Computed values

diamond (C), Mg at an interstitial site (Mg_i), in the q = -2 charge state by DFT (PBEsol) (remark: from a small supercell, whose images affect the defect strongly) => shortest Mg–C interatomic distance 1.81 Å, radial force constant of the shortest Mg–C pair 24.3 eV/Å², Mg–C distance to the 2nd nearest C atom 1.83 Å, k_stretch(Mg–C) for the 2nd closest C atom to Mg 23.6 eV/Å², separation between magnesium and its 3rd closest neighbouring carbon atom 1.86 Å, Mg–C bond-stretching force constant k (3rd closest C atom) 20.7 eV/Å²